Simulation summary

Within r²SCAN+rVV10, CuInSnSe4 in I-4, no. 82 is found to have a calculated minimum vertical gap between the valence and conduction bands of 0.38 eV.
Hf2ON2 in P1, no. 1 was studied in hybrid DFT (HSE06), where its calculated minimum vertical gap between the valence and conduction bands equals 3.27 eV.
Within r²SCANh, Ba4Ta6O19 in I23, no. 197 is found to have a calculated minimum vertical gap between the valence and conduction bands of 3.25 eV, a mass density of 7.27 g/cm³ and a decomposition energy (negative if stable) of 38 meV per atom.
alpha-B2O3 in P3121, no. 152 was studied in hybrid DFT (HSE06), where its calculated minimum vertical gap between the valence and conduction bands equals 8.71 eV.
SiO(SO4) in C2/c, no. 15 was studied in hybrid DFT (HSE06), where its calculated minimum vertical gap between the valence and conduction bands equals 7.52 eV.
ZnGaON in R3m, no. 160 was studied in hybrid DFT (HSE06), where its calculated minimum vertical gap between the valence and conduction bands equals 2.52 eV and its calculated fundamental gap including spin–orbit effects equals 2.51 eV.
La2Bi3RhTe9 in P31m, no. 157 was studied in hybrid DFT (HSE06), where its calculated minimum vertical gap between the valence and conduction bands equals 1.13 eV.
Within hybrid DFT (HSE06), Al2SiSe in P-4m2, no. 115 is found to have a calculated minimum vertical gap between the valence and conduction bands of 1.30 eV.
Within hybrid DFT (HSE06), MgIn2N2 in R-3m, no. 166 is found to have a calculated minimum vertical gap between the valence and conduction bands of 1.13 eV.
Li2ZnSiTeSe3 in Pmn21, no. 31 was studied in hybrid DFT (HSE06), where its calculated minimum vertical gap between the valence and conduction bands equals 2.31 eV and its calculated fundamental gap including spin–orbit effects equals 2.24 eV.
Within r²SCANh, wurtzite BeTe is found to have a calculated minimum vertical gap between the valence and conduction bands of 3.70 eV, a mass density of 5.03 g/cm³ and a decomposition energy (negative if stable) of 6 meV per atom. As measured, BeTe (zinc blende, F-43m) has a smallest direct gap of 4.1 eV (300 K, optical reflection). As measured, BeTe (zincblende, F-43m) has a density of 5.09 g/cm³ (calculated density).
Hg3Ge20Si3 in Pm-3n, no. 223 was studied in hybrid DFT (HSE06), where its calculated minimum vertical gap between the valence and conduction bands equals 1.38 eV and its calculated fundamental gap including spin–orbit effects equals 0.98 eV.